Calculated properties

1. Pb3SnRb4Br12 (space group I4/m): DFT (r2SCAN) V/N 38.9 Å3/atom
2. ZnHg2PbTe4 (space group R3m): hybrid DFT (HSE06) calculated Eg (direct) 0.896 eV
3. ordered NbReS2.5Te1.5 (space group P3m1): rev-vdW-DF2 density of states N(E) averaged over approximately EF ± 0.4 eV 0.740 states/eV per atom
4. Al2Ag5 (space group I4/mmm): r²SCAN+SOC formation energy -0.03 eV/atom
5. GaSrSiH (space group P3m1), -1.2% biaxial strain parallel to (10-10): DFT (r2SCAN) (remark: without LO-TO splitting) highest Γ-point phonon frequency 1189 cm⁻¹
6. TiReSe4 (space group Cmmm): rMS-RPBEl formation energy -0.29 eV/atom
7. FeTa4P (space group P4/mcc), +1.2% biaxial strain parallel to (001): SevenNet-l3i5 (machine-learned potential) V/N 15.9 Å3/atom
8. Si3Al2C2N3 (space group R3m), under 16 GPa pressure: DFT-PBEsol density of states N(E) averaged over approximately EF ± 0.2 eV 0.111 states/eV per atom
9. Al5CuRu4 (space group P4/mmm), +3% [100] uniaxial strain: DFT (r2SCAN) unit-cell edge length c 14.45 angstrom, density ρ 7.484 g/cm³, average nearest-neighbour interatomic distance 2.566 angstrom, shortest Cu–neighbor distance in the first coordination shell 2.622 angstrom, distance from copper to the furthest atom in its first coordination sphere 3.105 angstrom, mean transverse strain ε_trans -0.933 %
10. Na3RhO4 (space group I4/mmm): MACE-MPA-0 (machine-learned potential) V/N 13.8 Å3/atom
11. triclinic CaGe2O5, +1% biaxial strain parallel to (010): DFT (r2SCAN) E_strain 1.828 meV/atom, mean in-plane stress σ∥ (positive = tensile) 2.876 GPa
12. Lu4NO3 (space group Pm-3m): DFT (r2SCAN) calculated VBM–CBM gap 0.00 eV